{"formula": "Ge", "case": "N at a substitutional site, 1 out of 32", "xc": "DFT (PBEsol)", "unit-cell parameter a [Å]": 5.625, "average bond length at the dopant site (4 nearest neighbors) [Å]": 2.104, "ΔV_atom/V_atom [%]": -3.286}
{"formula": "Ti2Si3C5", "sg": "R3m", "case": "P substituting for Si (site 2 of 3), doped with 11.1% phosphorus", "xc": "DFT (PBE)", "unit-cell parameter a [Å]": 3.155, "unit cell dimension c [Å]": 39.96, "average bond length at the dopant site (4 nearest neighbors) [Å]": 1.844, "ΔV_atom/V_atom [%]": -0.523}